rhombohedral ordered MgSe0.125Te0.875 [R3m] by GGA-PBEsol => effective mass of electrons 0.23 m_e